Calculated properties

Calculations on an isolated pair of neutral Ne and Zr atoms (lowest electronic state found, classical scattering by the repulsive part of the potential, by centre-of-mass energy) with scalar-relativistic PBE0 (remark: not checked against measurements) yield a MTCS at 100 eV of 3.08 Å², a MTCS at 300 eV of 1.77 Å², a MTCS at 1000 eV of 0.895 Å² and a MTCS at 3000 eV of 0.407 Å².
With scalar-relativistic Hartree-Fock, we obtain for a neutral He atom interacting with a neutral Hf atom in vacuum (lowest electronic state found, classical scattering by the repulsive part of the potential, by centre-of-mass energy) (remark: not checked against measurements) a MTCS at 100 eV of 1.75 Å², a MTCS at 300 eV of 0.892 Å², a MTCS at 1000 eV of 0.380 Å² and a MTCS at 3000 eV of 0.154 Å².